With PBE, we obtain for TaNbC2 (space group P3m1) (on the lattice of TaNbN2) a density of states N(E) averaged over approximately E_F ± 0.2 eV of 0.669 states/eV per atom and a Fermi-surface average of v_F of 3.861 10⁵ m/s. Calculations on NbW3CN3 (space group P3m1) with WC yield a density of states N(E) averaged over approximately E_F ± 0.2 eV of 0.383 states/eV per atom. Calculations on MgCuPCl (space group Pmm2) (P = 6 GPa) with LDA yield a density of states N(E) averaged over approximately E_F ± 0.2 eV of 0.196 states/eV per atom and a Fermi-surface average of v_F of 5.483 10⁵ m/s. With LDA, we obtain for Au4PbSiP2Bi2 (space group Amm2) a density of states N(E) averaged over approximately E_F ± 0.2 eV of 0.357 states/eV per atom. Calculations on TlGaSTe (space group Fmmm) with PBEsol yield a density of states N(E) averaged over approximately E_F ± 0.2 eV of 0.242 states/eV per atom. With PBE, we obtain for Ag3Hg (space group Pm-3m) a density of states N(E) averaged over approximately E_F ± 0.2 eV of 0.255 states/eV per atom and a Fermi-surface average of v_F of 13.27 10⁵ m/s. Calculations on V2SeS (space group Pmmn) ((010) in-plane biaxial strain of +0.8%) with PBE yield a density of states N(E) averaged over approximately E_F ± 0.2 eV of 0.862 states/eV per atom. Calculations on RuNiSi4 (space group R-3m) (P = 2.5 GPa) with PBEsol yield a density of states N(E) averaged over approximately E_F ± 0.2 eV of 0.341 states/eV per atom. Calculations on Sn2CSi (space group Pmm2) with PBEsol yield a density of states N(E) averaged over approximately E_F ± 0.2 eV of 0.464 states/eV per atom and a Fermi-surface average of v_F of 6.042 10⁵ m/s. With AM05, we obtain for Ag2Cu3NiSn2 (space group R3m) (P = 1.5 GPa) a density of states N(E) averaged over approximately E_F ± 0.2 eV of 0.343 states/eV per atom. Calculations on Fe2Pt3Ni (space group P2/m) with PBE yield a density of states N(E) averaged over approximately E_F ± 0.2 eV of 0.958 states/eV per atom, a spin polarization P close to the Fermi level of -55.36 % and a maximum site-projected spin moment of 2.998 μB. With r²SCAN+rVV10, we obtain for MgSnSeTe (space group P-6m2) a density of states N(E) averaged over approximately E_F ± 0.2 eV of 0.516 states/eV per atom. Calculations on Cr3Ge (space group Cmmm) with WC yield a density of states N(E) averaged over approximately E_F ± 0.2 eV of 0.880 states/eV per atom and a Fermi-surface average of v_F of 3.140 10⁵ m/s. With vdW-DF-cx, we obtain for VPtSe4 (space group C2/m) ((100) in-plane biaxial strain of +2.4%) a density of states N(E) averaged over approximately E_F ± 0.2 eV of 0.451 states/eV per atom, a spin polarization P close to the Fermi level of 66.61 % and a maximum site-projected spin moment of 1.487 μB. With LAK, we obtain for ZrTiSi2 (space group Pmmm) (P = 3 GPa) a density of states N(E) averaged over approximately E_F ± 0.2 eV of 0.451 states/eV per atom and a Fermi-surface average of v_F of 5.180 10⁵ m/s. Calculations on WCrCN (space group I-4m2) (at 4 GPa) with PBEsol yield a density of states N(E) averaged over approximately E_F ± 0.2 eV of 0.639 states/eV per atom, a spin polarization P close to the Fermi level of 20.46 % and a maximum site-projected spin moment of 1.711 μB. Calculations on Pd2In3 (space group P-3m1) with LDA yield a density of states N(E) averaged over approximately E_F ± 0.2 eV of 0.316 states/eV per atom. With LDA, we obtain for In2AlBi3 (space group P3m1) (remark: doubtful) a density of states N(E) averaged over approximately E_F ± 0.2 eV of 0.060 states/eV per atom. Calculations on Hg2P3 (space group C2/m) with TPSS yield a density of states N(E) averaged over approximately E_F ± 0.2 eV of 0.159 states/eV per atom. With LAK, we obtain for SrCeCuO4 (space group I4mm) (at 15 GPa) (remark: doubtful) a density of states N(E) averaged over approximately E_F ± 0.2 eV of 0.477 states/eV per atom. Calculations on Sr2TiFeO6 (space group P4/mmm) (in the Sr2RuFeO6 lattice) with r2SCAN yield a density of states N(E) averaged over approximately E_F ± 0.2 eV of 0.088 states/eV per atom, a spin polarization P close to the Fermi level of 51.41 % and a maximum site-projected spin moment of 3.127 μB. With PBE, we obtain for Fe2Co2Ni (space group R3m) a density of states N(E) averaged over approximately E_F ± 0.2 eV of 0.949 states/eV per atom, a spin polarization P close to the Fermi level of -57.40 % and a maximum site-projected spin moment of 2.546 μB. With PBEsol, we obtain for a sheet of Zr2HfSnTe8 (remark: doubtful) a density of states N(E) averaged over approximately E_F ± 0.2 eV of 0.311 states/eV per atom. Calculations on AuGaSSe (space group R3m) (in the AuInSSe lattice) with PBE+D3(BJ) yield a density of states N(E) averaged over approximately E_F ± 0.2 eV of 0.148 states/eV per atom.